compound	space group	case	theory	remark	result
AlH adsorbed on Ni(111)	-	-	RPBE//rev-vdW-DF2	the same calculation in rev-vdW-DF2 missed its lab check	formation energy from bulk Al and gaseous H₂ -0.74 eV
amorphous SiOCN containing 11 atomic percent hydrogen (modeled as Si₄₀O₄₀N₁₈C₁₀H₁₄)	-	reaction Si-N + HCl → Si-Cl + H-N of one molecule with one Si-N bond, one representative bond, length 1.72 Å, reacting Si center with 2 O and 2 N neighbors, departing N with 3 Si at 122° and 127° relative to the bond	rev-vdW-DF2 on r²SCAN+rVV10 geometries	not checked against measurements; the glass is a bond-switching model	energy of the pre-reaction complex relative to the gas-phase molecule and the bare glass 0.61 eV
intermediate of the gas-phase ligand exchange Mo(CH2CHCH2)Cp(CO)2 + AlCl3 → Mo(CH2CHCH2)Cl(CO)2 + AlCpCl2	-	2S+1 = 1, both reactant-side and product-side bonds present	r²SCAN-D4//ωB97X-D3(BJ)	not checked against measurements	enthalpy relative to the separated reactants at 298 K -5.1 kJ mol⁻¹
H interstitial in an amorphous Ga-Zn mixed oxide (Ga:Zn = 2:1 by moles of metal)	-	independent structural model 8 with 168 atoms	HISS	a learned potential made the glass; the activation energy is too high, to judge by measurements	E_m (long-range, from the deepest site), q = +1 1.58 eV
SiH2I2 adsorbed on Mo(111)	-	-	rev-vdW-DF2	some starts fell apart, so it may be short-lived	zero-point energy change on adsorption (ΔZPE) -0.06 eV; net Bader charge of the adsorbate -0.24 e; ΔΦ (after minus before adsorption) at one adsorbate per 1.2 nm² -0.43 eV; highest-frequency harmonic mode of the adsorbate 2062 1/cm
gaseous MgF	-	name: magnesium monofluoride	binary-encounter-Bethe (BEB) theory on Hartree-Fock orbitals with an ωB97M-V threshold	not checked against measurements	electron-impact TICS at 50 eV 3.76 Å²; electron-impact TICS at 70 eV 3.82 Å²; electron-impact TICS at 100 eV 3.65 Å²; electron-impact TICS at 200 eV 2.91 Å²; electron-impact TICS at 500 eV 1.75 Å²; electron-impact TICS at 1000 eV 1.08 Å²
Ti(CH3CH(CH3)O)4 adsorbed on Si-terminated C54-TiSi2(111)	-	-	r²SCAN+rVV10//rev-vdW-DF2	the same calculation in rev-vdW-DF2 missed its lab check	chemisorption or physisorption energy (negative if bound) -2.00 eV; formation energy w.r.t. Ti(s) + CH₄(g) + H₂O(g) + H₂(g) 3.08 eV
amorphous In-Ga-Zn oxide (In:Ga:Zn = 1:1:2)	-	O atom (neighbours Zn at 1.88 Å (which has 3 O), Zn at 1.95 Å (4 O), In at 2.17 Å (6 O); H at 2.28 Å; 2.28 Å from the defect) with the most spin in its sphere at interstitial H (charge 0; as H on metal; nearest metals Zn at 1.7 Å, Zn at 2.0 Å, Ga at 2.6 Å, Ga at 3.3 Å and In at 3.3 Å)	HSE06 on r²SCAN geometries	a learned potential made the glass; the structure isn't a minimum in HSE06; this form is never the stable one in HSE06	site-projected s spin magnetisation (PAW sphere) 0.006 electrons; n_p↑ − n_p↓ within the atomic PAW sphere 0.294 electrons
c-BAs	-	ruthenium at the boron position	r²SCAN with HSE06 band edges	less sure for a partly filled d or f shell	(+/0) defect level above the top of the valence band 1.00 eV; (+/0) defect level below the bottom of the conduction band 0.83 eV; (0/-) defect level above the top of the valence band 1.56 eV; (0/-) defect level below the bottom of the conduction band 0.27 eV
AlMe3 adsorbed on fluorinated rutile TiO2(110), with 5.2 terminal F and 5.2 bridging F per nm²	-	coverage 0.87 per nm², intact	RPBE-D3//r²SCAN+rVV10	not checked against measurements; the gap nearly closes, so it's sensitive to the cell and method; depends on the slab's thickness; the surface is metastable, as it has a lower form; at best metastable, as a reacted form is lower in r2SCAN+rVV10	energy of adsorption from one-half of an isolated hexamethyldialuminum molecule -0.03 eV
Al/Sc-terminated Al₃Sc(111) with one Al atom 4.9 Å below the surface replaced by Sb	-	-	r²SCAN+rVV10 on rescaled rev-vdW-DF2 geometries	the same calculation in rev-vdW-DF2 missed its lab check on pure metals	substitution energy of Sb for Al (Sb referenced to gas-phase SbH₃ minus 3/2 H₂, Al to solid Al) -0.90 eV
zircon-type HfSiO₄	-	antimony at the hafnium position, charge +1, atom: Hf with 8 O at 2.10 to 2.31 Å, 3.6 Å from the defect	r²SCAN	-	net Bader charge on Hf in the ground state 2.74 e; Hf Bader charge variation ΔQ with respect to the perfect lattice 0.00 e
tetragonal (P42/nmc) Hf₀.₅Zr₀.₅O₂:Ca with Ca at a cation-site fraction of 6.25% and compensating V_O at an O-site fraction of 3.12%	-	epitaxially strained to the (001) plane of the polar phase at -2% biaxial strain, in its own lowest-energy orientation, single Hf₁₅Zr₁₅Ca₂O₆₂ SQS	r²SCAN+rVV10	the tetragonal cell is distorted, and is tetragonal only on average	Ca effective coordination number 6.7; mean interatomic distance from Ca to its bonded neighbors 2.349 Å; Hf effective coordination number 6.6; mean interatomic distance from Hf to its bonded neighbors 2.119 Å; Zr effective coordination number 6.8; mean interatomic distance from Zr to its bonded neighbors 2.148 Å
SiBr₄ + CH₃ → SiBr₃ + CH₃Br (abstraction, gas phase)	-	-	transition-state theory with Eckart tunneling on PW6B95-D3(BJ)//ωB97X-D3(BJ)	-	base-10 logarithm of the limiting high-pressure rate constant k_∞ in cm³ molecule⁻¹ s⁻¹ at 100 °C -22.3; base-10 logarithm of the limiting high-pressure rate constant k_∞ in cm³ molecule⁻¹ s⁻¹ at 200 °C -20.3; base-10 logarithm of the limiting high-pressure rate constant k_∞ in cm³ molecule⁻¹ s⁻¹ at 300 °C -19.0; base-10 logarithm of the limiting high-pressure rate constant k_∞ in cm³ molecule⁻¹ s⁻¹ at 400 °C -18.1
bare W(110)	-	ordered monolayer of the carboxylic acid C11H5F17O2 (R-COOH → RCOO* + ½ H2, R = 1H,1H,2H,2H-perfluorodecyl)	BEEF-vdW on rev-vdW-DF2 geometries	not checked against measurements; a small difference, which magnifies errors; at one density or more, a carboxylate has bent over, and binds through its carbon too	reaction energy ΔE_r per molecule inserted into the monolayer (from 2.83 to 3.54 molecules/nm², negative if downhill) -1.8 eV
Si(100)-p(2×2) (clean, buckled dimers)	-	C atom (in C5H7O; bonded to O and 2 C) of reacted acetylacetone (enol) (split into C5H7O (on Si) and OH (on Si)), adsorbate coverage of 0.85 per nm²	r²SCAN on r²SCAN+rVV10 geometries	other products may be lower	net Bader charge of the carbon atom in the ground state 0.78 e
m-HfO₂	-	gold interstitial, charge +2, spin 1/2, about Ci symmetry, nucleus: O with 1 Au at 2.09 Å and 3 Hf at 2.13 to 2.26 Å, 2.09 Å from the atom with the most spin, mean of 2 alike	HSE06	this charge is never the stable one	¹⁷O A-tensor eigenvalue of smallest magnitude -14.3 MHz; ¹⁷O A-tensor eigenvalue of intermediate magnitude -14.5 MHz; principal component of A(¹⁷O) with the largest absolute value -86.5 MHz; core-polarization contribution to the ¹⁷O isotropic hyperfine coupling constant 20.2 MHz
reaction cyclo[C(CH2CH3)CH2CH2CHCH]* → EtCpH* + H* on Al/Ni-terminated NiAl(110)	-	EtCpH: 1-ethylcyclopentadiene	optB88-vdW//rev-vdW-DF2	the same calculation in rev-vdW-DF2 missed its lab check	barrier height from the adsorbed reactant to the transition state 0.70 eV
cubic Y2O3	Ia-3	interstitial Ta	HSE06	a lower state may be missing; spin-orbit coupling matters here, and is left out; less sure for a partly filled d or f shell; the host's gap may be too narrow; this method missed its lab check	(0/-) defect level above the top of the valence band 5.10 eV; (0/-) defect level below the bottom of the conduction band 0.56 eV
amorphous In-Ga-Zn-O (In:Ga:Zn = 2:3:1)	-	O atom (neighbours Ga at 1.95 Å (which has 4 O), In at 2.22 Å (5 O), In at 2.25 Å (6 O), In at 2.47 Å (5 O); 3.87 Å from the defect) at interstitial H (charge -1; as H on metal; nearest metals Ga at 1.5 Å, Ga at 1.9 Å, Ga at 3.1 Å, Ga at 3.6 Å and In at 3.8 Å)	LAK ΔSCF on r²SCAN geometries	not checked against measurements; a learned potential made the glass; usually not the lowest form at this charge; includes a lasting rearrangement of the glass; without the cell's charged background, about 0.2 eV higher per unit of positive charge	XPS chemical shift ΔE_b of the O 1s level relative to its mean in the defect-free film -0.25 eV
amorphous In-Ga-Zn-O (In:Ga:Zn = 4:1:1)	-	O atom (neighbours Ga at 1.79 Å (which has 4 O), In at 2.09 Å (5 O), In at 2.10 Å (6 O)), defect-free, melt-quenched sample 2, broadened by 1 eV, energy scale aligned to the experimental peak of ZnO	r²SCAN with half a core hole	not checked against measurements; a learned potential made the glass	maximum cross-section σ_max of the 1st of 3 O K-edge absorption peaks 1.07 Mb; absolute height of the 2nd of 3 peaks in the oxygen K-edge absorption spectrum 0.76 Mb; σ_abs at the 3rd of 3 O K-edge peaks 0.55 Mb
gas-phase reaction Ta(NtBu)(OMe)3 → Ta(NtBu)(OMe)2 + OMe	-	-	CCSD(T)//PBE0-D3(BJ)	not checked against measurements	bond dissociation enthalpy at 298 K 478.1 kJ mol⁻¹
a-InGaZnO₄ at a low density of 5.24 g/cm³	-	Zn atom (bonded to 4 O; 3.62 Å from the defect) at an O vacancy (charge 0; the missing O was bonded to 1 In, 1 Ga and 1 Zn; nearest metals In at 1.4 Å, Ga at 1.4 Å, Zn at 2.6 Å, Zn at 3.4 Å and Zn at 3.5 Å)	LAK on r²SCAN geometries	such values missed their lab check; a learned potential made the glass	⁶⁷Zn NQCC (C_Q) 38.6 MHz
trimethyl(pyrrolidino)silane adsorbed on TiN(111), with a full layer of O in the places of the next N, and H on one O in three	-	coverage 1.08 per nm², reacted: SiC7H18N (with H from the surface, unbound)	vdW-DF2	not checked against measurements; an idealized termination; other products may be lower	adsorption energy with surface reaction, referenced to the gas-phase molecule (exothermic negative) -1.25 eV